First-principles data

- orthorhombic MgSc5Ni3Au3 [Imm2, No. 44]: HSE12s density of states within about 0.4 eV of the Fermi energy 0.496 states/eV per atom
- hexagonal TaW3Se8 [P-6m2, No. 187]: r2SCAN+rVV10 density of states within about 0.4 eV of the Fermi energy 0.202 states/eV per atom
- trigonal ZrSnPt3Se10 [P3m1, No. 156], -0.8% biaxial strain parallel to (0001): DFT (LDA) density of states within about 0.4 eV of the Fermi energy 0.191 states/eV per atom
- cubic Ni2AuIn [Pm-3m, No. 221]: hybrid DFT (HSE06) density of states within about 0.4 eV of the Fermi energy 0.364 states/eV per atom
- tetragonal Cu2CdS4 [I41/a, No. 88]: DFT (PBEsol) density of states within about 0.4 eV of the Fermi energy 0.327 states/eV per atom
- rhombohedral Sc3Ag3VS8 [R-3m, No. 166], at the lattice parameters of Sc3Ag3VSe8: DFT (r2SCAN) density of states within about 0.4 eV of the Fermi energy 0.376 states/eV per atom, spin polarisation near the Fermi level 50.40 %, maximum spin magnetic moment on a single atom 1.309 Bohr magnetons
- V2Re2S3Te5 [P3m1]: hybrid DFT (HSE06) density of states within about 0.4 eV of the Fermi energy 0.295 states/eV per atom, spin polarisation near the Fermi level 45.34 %
- orthorhombic Ti2TaMoCo12 [Fmm2, No. 42]: DFT (PBEsol) density of states within about 0.4 eV of the Fermi energy 1.264 states/eV per atom, spin polarisation near the Fermi level -25.13 %, maximum spin magnetic moment on a single atom 0.791 Bohr magnetons
- orthorhombic Ca2Co2Cu [Immm, No. 71], spin spiral with a rotation angle of 120°: AM05 density of states within about 0.4 eV of the Fermi energy 1.027 states/eV per atom, maximum spin magnetic moment on a single atom 1.069 Bohr magnetons, energy relative to the state initialized with parallel spins -7.196 meV per Co atom
- MoSe3 [P21/c]: DFT (r2SCAN) density of states within about 0.4 eV of the Fermi energy 0.391 states/eV per atom
- Ge3Bi2Te6 [R3m], at 6 GPa: optPBE-vdW density of states within about 0.4 eV of the Fermi energy 0.276 states/eV per atom
- Ag2InSeS2 [Cc], +2% biaxial strain in the (001) plane: SOGGA (remark: doubtful: the average over energy may be far from the value at the Fermi level itself, and can even change the other way) density of states within about 0.4 eV of the Fermi energy 0.485 states/eV per atom